Simulation summary

1. splitting of Ru(C2H5)(CO)* into co-products Ru(C2H5)* and CO* on the (10-11) face of ruthenium: harmonic transition-state theory on optB88-vdW//rev-vdW-DF2 (remark: the same calculation in rev-vdW-DF2 missed its lab check on barriers) lg(k_fwd/s⁻¹) at 200 °C 13.0, lg(k_fwd/s⁻¹) at 300 °C 13.1, lg(k_fwd/s⁻¹) at 400 °C 13.1, log10 of the site-normalized backward rate constant in s⁻¹ at unit coverages, 300 °C 8.9
2. gaseous MoH3⁺, quintet, rearranged, cation of: molybdenum trihydride: ωB97X-D3(BJ) harmonic normal-mode frequency no. 1 of 6 counted from the lowest 358 cm⁻¹, harmonic normal-mode frequency no. 2 of 6 counted from the lowest 406 cm⁻¹, harmonic normal-mode frequency no. 3 of 6 counted from the lowest 806 cm⁻¹, harmonic normal-mode frequency no. 4 of 6 counted from the lowest 1213 cm⁻¹, harmonic normal-mode frequency no. 5 of 6 counted from the lowest 1991 cm⁻¹, harmonic normal-mode frequency no. 6 of 6 counted from the lowest 3832 cm⁻¹
3. GaN [P6_3mc], Sn_N at the (10-10) IDB* inversion domain boundary, charge state -1: DFT-r2SCAN Q_Bader(Sn), site nearest the fault plane -0.68 e, nearest-neighbour distance of Sn at the site closest to the fault plane 2.319 angstrom, net atomic charge of Sn from Bader analysis, far from the fault -0.58 e, nearest-neighbor distance of Sn far from the fault 2.329 angstrom
4. dissociation of adsorbed CH2CN into CHCN* and H* on Al-terminated RuAl(100): harmonic transition-state theory on RPBE//rev-vdW-DF2 lg(k_fwd/s⁻¹) at 200 °C 1.8, lg(k_fwd/s⁻¹) at 300 °C 4.0, lg(k_fwd/s⁻¹) at 400 °C 5.5, log10 of the site-normalized backward rate constant in s⁻¹ at unit coverages, 300 °C 3.4
5. amorphous Ga-Zn-O with Ga:Zn = 5:1, Ga atom (bonded to 5 O; 3.97 Å from the defect) at interstitial H (charge -1; as H on metal; nearest metals Ga at 1.7 Å, Ga at 2.0 Å, Ga at 2.2 Å, Ga at 2.7 Å and Ga at 2.9 Å): LAK on r²SCAN geometries (remark: such values missed their lab check; a learned potential made the glass; usually not the lowest form at this charge) C_Q(⁷¹Ga) 20.2 MHz
6. the gas-phase dissociative ionization e⁻ + RhCp(CO)(PF3) → RhCp(PF3)⁺ + CO + 2 e⁻: ωB97M-V//ωB97X-D3(BJ) (remark: not checked against measurements) thermodynamic threshold energy at 0 K 9.00 eV
7. gas-phase reaction PtCl2(PMe3)2 → PtCl(PMe3)2 + Cl: a collision-limit estimate on PBE0-D3(BJ) (remark: not checked against measurements) upper-bound log10 k(p→∞) at 200 °C, with k in s⁻¹ -24.8, upper-bound log10 k(p→∞) at 300 °C, with k in s⁻¹ -17.4, upper-bound log10 k(p→∞) at 400 °C, with k in s⁻¹ -12.2
8. surface reaction HCOOH_ads → HCOO_ads + H_ads on Ir(111) with 11.6 × 10¹⁴ cm⁻² of preadsorbed F, A = 1.03 nm²: rev-vdW-DF2 (remark: the barrier may be too high, as the path starts above the reactants' lowest state) oxygen-hydrogen distance in the activated complex (bond being broken) 1.29 angstrom, absolute value of the transition-state imaginary frequency, frozen slab 1217 cm⁻¹, q_ads(TS), net Bader charge 0.01 e, ΔE_ZPE‡ for the forward reaction -0.20 eV
9. free-standing (110) slab of tetragonal (P42/nmc) HfO2 with 6 cation layers, Miller indices referred to a 3.6 × 3.6 × 5.2 Å cell, NH substituted for O, 1 per 26 Å² surface cell on each side: r²SCAN+rVV10 (remark: not checked against measurements; the film left that phase as it relaxed, and what it became depends on the search; sensitive to the arrangement of H; the k-mesh can miss a band edge) VBM depth below the mean vacuum level of the two faces 5.75 eV, depth of the conduction band minimum below the vacuum level, averaged over both faces 2.35 eV, calculated bandgap energy (counting any surface states) 3.4 eV
10. oxygen-deficient Mg-doped rutile TiO2 (1 Ti-site Mg and 1 O vacancy in 8 f.u.), lowest-energy configuration found, (110) film epitaxially strained to SnO2, space group P1, axes of the ideal rutile cell with a ≤ b: DFT (LDA) (remark: not checked against measurements; for one orientation of the dopants; the cell is polar, so this may be a frozen ferroelectric's response; undoped rutile TiO2 comes out much too soft; includes local shifts around the defects) polarization estimated from nominal ionic charges 21.6 μC/cm2
11. gaseous YCl2(OMe)⁻, doublet, anion of: dichloro(methoxo)yttrium: ωB97X-D3(BJ) central atom–ligand distance d(Y–Cl) 2.530 angstrom, Y-O internuclear distance 2.022 angstrom, chlorine–yttrium–chlorine angle 113 degrees, θ_Cl-Y-O 111 degrees
12. Pd [Fm-3m], γ-line for a rigid shift of 1/2[110] on the (001) plane: DFT-r2SCAN (remark: not checked against measurements) unstable SFE with out-of-plane relaxation only 687 mJ/m², fractional slip displacement at the energy maximum, relaxed only along the plane normal 0.5, ideal shear strength (atoms relaxed only normal to the slip plane) 8.88 GPa